r²SCAN run on NaCl-type yttrium bismuthide, (0 0 1) slab, 9.4 Å film finished: work function = 3.68 eV
GGA-PBE run on ordered CoGe0.5Si0.5 (#4), (0 0 1) slab, 13.5 Å film finished: work function = 4.49 eV
LDA run on 1T-platinum diselenide (#164), nanosheet, 3 layers finished: work function = 4.95 eV
HSEsol run on Sn2Mo (#180), (0001) slab, 4.9 Å film finished: work function = 4.62 eV
r²SCAN run on WTaN2 (#44), (1 0 0) slab, 7.2 Å film finished: work function = 4.66 eV
GGA-PBE run on NbZrHfN3 (#11), (1 0 0) slab, 16.7 Å film finished: work function = 4.23 eV
GGA-PBEsol run on Ga3InAl2Sb6 (#8), (0 1 0) slab, 6.6 Å film (remark: doubtful) finished: work function = 4.73 eV
GGA-PBE run on galena (lead sulphide) (#225), (1 1 0) slab, 10.4 Å film finished: work function = 4.21 eV [measured: PbS (Fm-3m): work function 4.8 eV]
r2SCAN+rVV10 run on AlGaAu, slab cut parallel to the (110) plane, about 11 Å thick, with Mg for the outermost Al finished: work function = 4.31 eV
rSCAN run on NiMo (#123), (1 1 0) slab, 5.5 Å film finished: work function = 4.36 eV
GGA-PBE run on GaTa2C, slab cut parallel to the (10-10) plane, about 8 Å thick (on the ordered crystal's own axes), with In for the outermost Ga finished: work function = 4.17 eV
GGA-PBEsol run on Pd3Pt2, slab cut parallel to the (100) plane, about 8 Å thick ({211} on the underlying cubic axes) finished: work function = 5.32 eV